Simulation summary

[r2SCAN on HSE06 geometries] 4H-SiC (P63mc), Au on Si's site, 4H polytype, charge -1, spin 1, on the hexagonal site of Si, about Cs symmetry, nucleus: Si with 4 C at 1.83 to 1.89 Å, 3.16 Å from the atom with the most spin, mean of 2 alike (remark: the ground state is unsure; the isotropic part lacks core polarization): A_iso(²⁹Si) = 9.01 MHz, anisotropic HF interaction constant b for ²⁹Si (defined by A∥ = a + 2b) = 0.23 MHz